DFT results

r²SCAN+rVV10 run on OSc3 [R-3c] finished: density of electronic states g(E) within roughly 0.2 eV on either side of the Fermi level = 1.044 states/eV per atom
DSH+SOC run on Ba2Lu2O5 [P4/mmm], under 12 GPa finished: theoretical bandgap = 4.75 eV
M11 run on Cu2LaS4Y [P-3m1], +1.5% biaxial strain parallel to (11-20), zero out-of-plane strain finished: theoretical direct band gap = 8.245 eV
optPBE-vdW run on NiRuTiW [Pmmm] finished: density of electronic states g(E) within roughly 0.2 eV on either side of the Fermi level = 0.977 states/eV per atom, avg. Fermi velocity vF = 4.018 10⁵ m/s